Calculated properties

- CsRbO$_2$Cl in Cm: HSE06 bulk modulus 15 GPa
- LaCu2Ga3 in P6/mmm, -0.8% biaxial strain in the (10-10) plane: HISS calculated band gap 0.0 eV
- Ba2BiSb2 in Immm: r2SCAN (remark: without LO-TO splitting) highest zone-center phonon frequency 122 cm-1
- AuPO$_4$ in I-4: r2SCAN volume 12 Å³/atom
- Cd2HgZnTe4 in P3m1: PET-MAD-S 1.6+D3(BJ) (machine-learned potential) shear modulus (Hill average) 14.25 GPa, Young's modulus (Hill average) 38.44 GPa, elastic constant C11 60.72 GPa, elastic constant C12 34.29 GPa, elastic constant C13 28.76 GPa, elastic constant C33 76.82 GPa
- YGeTe in P4/nmm: PET-MAD-S 1.6 (machine-learned potential) lowest optical phonon at the zone centre (negative if imaginary) 60.75 cm⁻¹
- In$_3$AlAs$_2$Sb$_2$ in P3m1: GAM formation energy 0.1 eV/atom
- Sc$_2$InYN$_4$ in P4mm: PET-MAD-S 1.6 (machine-learned potential) (remark: without LO-TO splitting) highest zone-center phonon frequency 608 cm-1